DFT results

Formula	System	Method	Remark	Isotropic ²⁷Al HFCC [MHz]	²⁷Al anisotropic hyperfine constant b (A∥ = a + 2b) [MHz]
AlN	(Si<sub>Al</sub>–Ge<sub>Al</sub>) defect complex, charge -1, spin 1/2, about Cs symmetry, nucleus: Al with 4 N at 1.87 to 1.90 Å, 5.12 Å from the atom with the most spin, mean of 2 alike	DD-PBE0 on HSE06 geometries	this charge is never the stable one; the isotropic part lacks core polarization	17.8	1.10
α-Al<sub>2</sub>O<sub>3</sub>	Ta<sub>i</sub>, charge -1, spin 1, about C1 symmetry, nucleus: Al with 3 O at 1.78 to 1.90 Å, 2.61 Å from the atom with the most spin	HSE06	this charge is never the stable one; the ground state is unsure; the isotropic part lacks core polarization	45.8	6.48